First-principles data

According to r²SCAN, Au segregant at the N-terminated Cu(111)/WC-type TaN(0001) coincidence interface (substituting on the most open Cu site, one solute atom per 0.66 nm², matched at 4:3 surface cells, rotated by 30°, TaN strained by -0.6% and -0.6%) (remark: not checked against measurements; an idealized interface, with no sites tried inside the TaN) has a segregation energy from substitutional solution in bulk copper (negative when the solute is bound) of -0.02 eV.